First-principles data

formula & system & method & remark & result \\
\hline
isolated neutral Lu–Bi atom pair & lowest electronic state found, interaction energy divided by the bare nuclear Coulomb repulsion & scalar-relativistic r2SCAN & not checked against measurements & Coulomb screening factor for atoms 1 Å apart 0.00400; Coulomb screening factor for atoms 1.1 Å apart 0.00285 \\
isolated neutral Hf–Pt atom pair & lowest electronic state found, interaction energy divided by the bare nuclear Coulomb repulsion & scalar-relativistic r2SCAN & not checked against measurements & Coulomb screening factor for atoms 0.45 Å apart 0.0413; Coulomb screening factor for atoms 0.5 Å apart 0.0323; Coulomb screening factor for atoms 0.6 Å apart 0.0196; Coulomb screening factor for atoms 0.7 Å apart 0.0124; Coulomb screening factor for atoms 0.8 Å apart 0.00803; Coulomb screening factor for atoms 0.9 Å apart 0.00526 \\
isolated neutral Sc–Ti atom pair & lowest electronic state found, interaction energy divided by the bare nuclear Coulomb repulsion & scalar-relativistic r2SCAN & not checked against measurements; r2SCAN's free Ti atom has a configuration that isn't the lowest in CCSD(T) & Coulomb screening factor for atoms 1.4 Å apart 0.00207; Coulomb screening factor for atoms 1.5 Å apart 0.00117; Coulomb screening factor for atoms 1.6 Å apart 0.000565; Coulomb screening factor for atoms 1.8 Å apart -4.68e-05; Coulomb screening factor for atoms 2 Å apart -0.000317 \\
an isolated pair of neutral Ar and Br atoms & lowest electronic state found, the interaction energy over the bare nuclei's repulsion & scalar-relativistic r2SCAN & not checked against measurements & Coulomb screening factor for atoms 0.2 Å apart 0.255; Coulomb screening factor for atoms 0.25 Å apart 0.195; Coulomb screening factor for atoms 0.3 Å apart 0.152; Coulomb screening factor for atoms 0.35 Å apart 0.122; Coulomb screening factor for atoms 0.4 Å apart 0.101; Coulomb screening factor for atoms 0.45 Å apart 0.0829 \\